First-principles data

Crystal  Space group  System  Theory  Magnetic moment [μ_B/atom]
IrCo5  P-62m  -  PBEsol  1.3
manganese aluminum  P4/mmm  -  OFR2  1.2
Sr2UNiO6  Fm-3m  -  HSE12s  0.2
NaMnAsO4  I-4  moments aligned in the same direction  HSE06  0.7